Simulation summary

| formula | symmetry | case | theory | result |
|---|---|---|---|---|
| K4Cd2CS2 | P4/mmm, No. 123 | at 2 GPa | r2SCAN | density of states within about 0.2 eV of the Fermi level 0.440 states/eV per atom |
| NbC | P63/mmc, No. 194 | - | SCAN | density of states within about 0.2 eV of the Fermi level 0.426 states/eV per atom |
| TaHfWC3 | I4mm, No. 107 | - | rev-vdW-DF2 | density of states within about 0.2 eV of the Fermi level 0.349 states/eV per atom |
| WTiSe3Te | - | free-standing 2D crystal, -1.5% biaxial strain in its plane | PBEsol | density of states within about 0.2 eV of the Fermi level 0.571 states/eV per atom |
| TaVCo6 | P-6m2 | at 12 GPa | AM05 | density of states within about 0.2 eV of the Fermi level 0.889 states/eV per atom |
| PtPdGa2 | P4/mmm, No. 123 | on the lattice of PtNiGa2 | PBE | density of states within about 0.2 eV of the Fermi level 0.340 states/eV per atom; mean Fermi velocity 8.353 10⁵ m/s |
| NbS2 | R-3m | - | rev-vdW-DF2 | density of states within about 0.2 eV of the Fermi level 0.589 states/eV per atom; mean Fermi velocity 4.374 10⁵ m/s; Drude plasma energy (mean over directions) 4.279 eV; Drude plasma energy (in the basal plane) 5.111 eV; Drude plasma energy (along c) 1.637 eV; resistivity times mean free path, ρλ (mean over directions) 13.57 10⁻¹⁶ Ω m² |
| V2CN | P4/mmm, No. 123 | -1.6% biaxial strain in the (110) plane | r2SCAN | density of states within about 0.2 eV of the Fermi level 0.619 states/eV per atom; mean Fermi velocity 4.848 10⁵ m/s; energy relative to the unstrained cell 11.36 meV/atom; mean in-plane stress, positive in tension -13.41 GPa |
| fluorite-type LaH2 | - | +1.5% uniaxial strain along [001] | PBEsol | density of states within about 0.2 eV of the Fermi level 0.320 states/eV per atom; mean Fermi velocity 5.051 10⁵ m/s; energy relative to the unstrained cell 0.558 meV/atom; uniaxial stress, positive in tension 0.815 GPa |
| Ca4SnBi | P4mm, No. 99 | - | r2SCAN+rVV10 | density of states within about 0.2 eV of the Fermi level 0.682 states/eV per atom |
| WReS4 | - | free-standing 2D crystal | r2SCAN | density of states within about 0.2 eV of the Fermi level 0.507 states/eV per atom |
| Ni4GeSi3 | R3 | +2.4% biaxial strain in the (0001) plane | rVV10 | density of states within about 0.2 eV of the Fermi level 0.366 states/eV per atom |